* pristine TiN(100) against an amorphous SiO2 surface carrying 4.1 OH groups per nm², initial uptake of RuO4 after the inhibitor ethanol (100 Pa; a layer with a one-molecule gap in each cell wherever it stays), P_prec = 10 Pa: transition-state theory on optB88-vdW//r²SCAN+rVV10 (no better than guessing on published processes) (remark: r2SCAN+rVV10 missed its lab check on sticking probabilities; first steps on ideal surfaces, not a film's selectivity; one patch of a glass that a learned potential made; the limits are for a further step that takes 1 s or no time; the slab has a lower form; this approach missed its lab check on selectivity; uptake on TiN(100) is rough) lower bound on log10 of the TiN(100):SiO2 uptake-rate ratio at 150 °C 10.1, lower bound on log10 of the TiN(100):SiO2 uptake-rate ratio at 250 °C 9.0, lower bound on log10 of the TiN(100):SiO2 uptake-rate ratio at 350 °C 8.2, upper end of the estimated range of log10 of the TiN(100)-to-SiO2 uptake rate ratio at 150 °C 22.2, upper end of the estimated range of log10 of the TiN(100)-to-SiO2 uptake rate ratio at 250 °C 21.1, upper end of the estimated range of log10 of the TiN(100)-to-SiO2 uptake rate ratio at 350 °C 20.3